DFT results

DFT (PBEsol) predicts that orthorhombic PrFeGe₂ (Cmcm) has a net magnetization of 0.47 μB/atom.
hybrid DFT (HSE06) gives rhombohedral Sc₄CuAuZnAl (R3̄m) ((2+2) SL) an E_form of -0.50 eV atom⁻¹.
DFT (r2SCAN) gives triclinic CaMgGeSiN₄ (P1) ((2+2) SL) an average electron effective mass of 0.32 m₀.
PBEsol+SOC gives tetragonal UCo₂Pt₂Sn (P4̄m2) ((2+2) SL) (remark: doubtful) a D(E) averaged from about 0.4 eV below to about 0.4 eV above EF of 1.376 states/eV per atom, a maximum spin magnetic moment on a single atom of 1.253 μB and a maximum absolute site-resolved orbital moment m_orb of 1.200 μB.
BLYP predicts that Ca4LaLuGe2N2 (P4/mmm) (1 + 1 superlattice) has a D(E) averaged from about 0.4 eV below to about 0.4 eV above EF of 0.085 states/eV per atom.
DFT (PBEsol) gives tetragonal CaLaSe₂ (P4/mmm) a D(E) averaged from about 0.4 eV below to about 0.4 eV above EF of 0.363 states/eV per atom.
r²SCAN+SOC predicts that monoclinic Pd₆CuAuIn₂ (C2) ((1+1) SL) has a D(E) averaged from about 0.4 eV below to about 0.4 eV above EF of 0.384 states/eV per atom.
DFT (PBEsol) predicts that rhombohedral NbWB₄ (R3m) ((1+1) SL) has an average volume per atom of 9.4 Å³ per atom.
PET-MAD-S 1.6 (machine-learned potential) predicts that tetragonal RhAuCd₂In₂ (P4/mmm) ((2+2) SL) has a G_Hill of 12.19 GPa, a VRH Young's modulus of 34.72 GPa, a C11 of 89.78 GPa, a C12 of 71.89 GPa, a C13 of 66.80 GPa and a C33 of 92.98 GPa.
hybrid DFT (HSE06) gives Ba2AuAs (Fm-3m) a lattice parameter along the a axis of 7.991 Å, a D_calc of 7.115 g/cm^3, a mean nearest-neighbour distance of 3.460 Å and a mean Au–neighbor distance (8 nearest neighbors) of 3.460 Å.
DFT (r2SCAN) predicts that orthorhombic AgCuZrS₃ (Cmcm) has an average volume per atom of 18.6 Å³ per atom.
DFT (PBEsol) predicts that Ca2Pb4Te3Se3 (Pmmn) (2 + 2 superlattice) has a directional harmonic mean hole mass ⟨1/mh*⟩⁻¹ of 0.173 m₀.
PET-OMat-S (machine-learned potential) gives orthorhombic CsScCdS₃ (Cmcm) an average volume per atom of 27.6 Å³ per atom.
BLYP predicts that Ti4Co (I4/m) has a D(E) averaged from about 0.4 eV below to about 0.4 eV above EF of 1.359 states/eV per atom.
DFT (PBEsol) gives NbMoW6 (Pmmn) (2 + 2 superlattice) a D(E) averaged from about 0.4 eV below to about 0.4 eV above EF of 0.468 states/eV per atom, a G_Hill of 143.9 GPa, a VRH Young's modulus of 372.0 GPa, a Poisson's ratio from the Hill-averaged bulk and shear moduli of 0.293, a polycrystalline P-wave velocity of 5.385 km/s and a transverse acoustic velocity vT in polycrystalline form of 2.915 km/s.
PET-MAD-S 1.6 (machine-learned potential) predicts that trigonal LiLaCu₂P₂ (P3̄m1) has a B0 of 87 GPa.
hybrid DFT (HSE06) gives HfZrAl (C2/m) (2 + 2 superlattice) an average volume per atom of 20.4 Å³ per atom.
DFT (PBEsol) predicts that Pd2AlCu (Pmma) (4 + 4 superlattice) has an E_form of -0.55 eV atom⁻¹.
SevenNet-l3i5 (machine-learned potential) predicts that tetragonal ScTiRuCo (P4mm) has an E_form of -0.62 eV atom⁻¹.
DFT (r2SCAN) predicts that cubic Mg₃ZnS₄ (P4̄3m) has a strong-absorption edge at α = 10 × 10⁴ cm⁻¹ of 4.531 eV, a reflectance at 589 nm of 13.67 %, an index of refraction at 589 nm of 2.173, a k at 589 nm of 0.000, an index of refraction at 193 nm of 2.749 and a k at 193 nm of 1.412.
DFT (r2SCAN) gives monoclinic Co₂V₂Se₃S₃ (Pm) ((1+1) SL) a mean S–neighbor distance (3 nearest neighbors) of 2.294 Å and a mean Se–neighbor distance (3 nearest neighbors) of 2.395 Å.
DFT (r2SCAN) predicts that trigonal VMoWSi₃C₆ (P3m1) ((2+2) SL) has an average volume per atom of 11.4 Å³ per atom.
PET-OMAD-S (machine-learned potential) gives orthorhombic Hf₄ZrTiN₂ (Cmmm) ((1+1) SL) a B0 of 132 GPa.
DFT (PBEsol) gives tetragonal MgNd₂CoCd (P4/mmm) a D(E) averaged from about 0.4 eV below to about 0.4 eV above EF of 2.773 states/eV per atom, a spin polarization ratio near the Fermi energy of 75.86 % and a maximum spin magnetic moment on a single atom of 3.122 μB.